Calculated properties

We ran RPBE//rev-vdW-DF2 on the reaction N2H4* → 2 NH2* on Ir(211) precovered with 1.6 (MeCp) per nm² (supercell area of 1.82 nm²) (remark: the clean surface's cell may differ in width) and found that its ΔETS relative to the clean surface (gas-phase reference for both) is 0.47 eV.

We ran RPBE//rev-vdW-DF2 on the reaction Si3H8* → SiH3SiHSiH3* + H* on Si-terminated C54-TiSi2(111) precovered with 8.8 Br per nm² (1.36 nm² cell) (remark: the layer has a lower arrangement that the search missed; the surface itself rearranges; counts from the reactant's rearranged layer; the top may be too high, as its layer is in a higher form than the reactant's; the search may have missed a lower arrangement of the layer; may include a further rebuilding of the surface; the layer is metastable; it binds differently on the clean surface; the clean surface's value is doubtful) and found that its ΔETS relative to the clean surface (gas-phase reference for both) is 3.35 eV.

We ran r2SCAN+rVV10//rev-vdW-DF2 on the reaction N2O* → NO* + N* on Ru(0001) precovered with 1.3 DMBD per nm² (1.59 nm² cell, dmbd: 2,3-dimethylbutadiene) (remark: the same calculation in rev-vdW-DF2 missed its lab check on clean surfaces' barriers; the clean surface's value is doubtful; the clean surface's cell may differ in width; the top lies below the separated reactants or products) and found that its ΔETS relative to the clean surface (gas-phase reference for both) is -0.18 eV.

We ran optB88-vdW//rev-vdW-DF2 on the reaction ScCp2Cl* → ScCpCl* + (Cp)* on Al/Sc-terminated Al3Sc(111) precovered with 10.3 H per nm² (supercell area of 2.03 nm²) (remark: the same calculation in rev-vdW-DF2 missed its lab check on clean surfaces' barriers; DFT didn't follow the whole path; the clean surface's value is doubtful; it binds differently on the clean surface) and found that its ΔETS relative to the clean surface (gas-phase reference for both) is 0.89 eV.

When the reaction NH3* → NH2* + H* on Rh(211) precovered with 1.7 (EtCp) per nm² (1.78 nm² cell) is calculated with rev-vdW-DF2 (remark: this method missed its lab check on clean surfaces' barriers; the clean surface's cell may differ in width), the ΔETS relative to the clean surface (gas-phase reference for both) is 0.30 eV.

When SiH3CH3* dissociating to SiH2CH3* + H* on Ni/Si-terminated NiSi(111) at 1.9 Me-amd/nm² (1.54 nm² cell, Me-amd: N,N'-dimethylacetamidinate) is calculated with RPBE//rev-vdW-DF2 (remark: the search may have missed a lower arrangement of the layer; the clean surface's cell may differ in width; it binds differently on the clean surface), the ΔETS relative to the clean surface (gas-phase reference for both) is -0.02 eV.

When the surface reaction H2O_ads → OH_ads + H_ads on Mo(110) with 2.9 × 10¹⁴ cm⁻² of preadsorbed (CH3)3CN (supercell area of 1.75 nm²) is calculated with r2SCAN+rVV10//rev-vdW-DF2 (remark: the same calculation in rev-vdW-DF2 missed its lab check on clean surfaces' barriers; the clean surface's cell may differ in width), the ΔETS relative to the clean surface (gas-phase reference for both) is 0.17 eV.

When the reaction SiHCl3* → SiCl3* + H* on Si-terminated PtSi(011) (axes b < a < c) precovered with 3.8 CH2CHCH2 per nm² (supercell area of 1.58 nm²) is calculated with RPBE//rev-vdW-DF2 (remark: the barrier may be too high, as the path starts above the reactants' lowest state; it binds differently on the clean surface), the ΔETS relative to the clean surface (gas-phase reference for both) is 1.06 eV.

We ran r2SCAN+rVV10//rev-vdW-DF2 on the decomposition of SiH3CH3* to CH3* + SiH3* on PF3-covered Co/Si-terminated CoSi(100) at 4.3 PF3/nm² (supercell area of 1.17 nm²) (remark: the same calculation in rev-vdW-DF2 missed its lab check on clean surfaces' barriers; the slab's lower magnetic state isn't used; the clean surface's value is doubtful) and found that its ΔETS relative to the clean surface (gas-phase reference for both) is 0.47 eV.

We ran r2SCAN+rVV10//rev-vdW-DF2 on the reaction Mo(N(CH3)2)4* → Mo(CH3NCH2)(N(CH3)2)3* + H* on Si-terminated tetragonal MoSi2(112) precovered with 6.1 Cl per nm² (supercell area of 1.65 nm²) (remark: the same calculation in rev-vdW-DF2 missed its lab check on clean surfaces' barriers; the surface itself rearranges; the layer rearranges into a higher form than its reference, and a lower one may exist; the search may have missed a lower arrangement of the layer; may include a further rebuilding of the surface; it binds differently on the clean surface) and found that its ΔETS relative to the clean surface (gas-phase reference for both) is 1.33 eV.

When SiH2I2* → SiHI2* + H* on the Si-terminated tetragonal WSi2(112) surface with 4.8 CH3/nm² preadsorbed (supercell area of 1.24 nm²) is calculated with optB88-vdW//rev-vdW-DF2 (remark: the same calculation in rev-vdW-DF2 missed its lab check on clean surfaces' barriers; the surface itself rearranges; the layer rearranges into a higher form than its reference, and a lower one may exist; it binds differently on the clean surface), the ΔETS relative to the clean surface (gas-phase reference for both) is 1.12 eV.

We ran RPBE//rev-vdW-DF2 on the reaction SiH3CH3* → CH3* + SiH3* on Ni-terminated δ-Ni2Si(100) (axes b < a < c) precovered with 5.7 Cl per nm² (supercell area of 1.05 nm²) (remark: the layer rearranges into a higher form than its reference, and a lower one may exist; the barrier may be too low, as DFT didn't follow the whole path; the clean surface's value is doubtful) and found that its ΔETS relative to the clean surface (gas-phase reference for both) is 0.88 eV.

We ran optB88-vdW//rev-vdW-DF2 on NbF5(ads) → NbF4(ads) + F(ads) on NbSi2(10-12) (Si termination, I precoverage 5.2 nm⁻²) (supercell area of 1.53 nm²) (remark: the same calculation in rev-vdW-DF2 missed its lab check on clean surfaces' barriers; the saddle is mainly another motion than the bond's breaking; it binds differently on the clean surface) and found that its ΔETS relative to the clean surface (gas-phase reference for both) is 0.46 eV.

When SiH3N(CH3)2(ads) → SiH2N(CH3)2(ads) + H(ads) on Si-terminated CoSi2(111), N(CH3)2-precovered at 3.6 nm⁻² (supercell area of 1.12 nm²) is calculated with optB88-vdW//rev-vdW-DF2 (remark: the same calculation in rev-vdW-DF2 missed its lab check on clean surfaces' barriers; it binds differently on the clean surface; the clean surface's value is doubtful), the ΔETS relative to the clean surface (gas-phase reference for both) is 0.73 eV.

We ran RPBE//rev-vdW-DF2 on Al(C2H5)3* dissociation to Al(C2H5)2* and C2H5* on the Al-terminated RuAl(100) surface at a precoverage of 11.2 F nm⁻² (supercell area of 1.07 nm²) (remark: the layer rearranges into a higher form than its reference, and a lower one may exist; it binds differently on the clean surface) and found that its ΔETS relative to the clean surface (gas-phase reference for both) is -0.51 eV.

We ran RPBE//rev-vdW-DF2 on the reaction Si2Cl6* → 2 SiCl3* on Si-terminated TaSi2(10-12) precovered with 5.2 I per nm² (1.53 nm² cell) (remark: only an estimate, as no saddle converged; it binds differently on the clean surface) and found that its ΔETS relative to the clean surface (gas-phase reference for both) is 0.86 eV.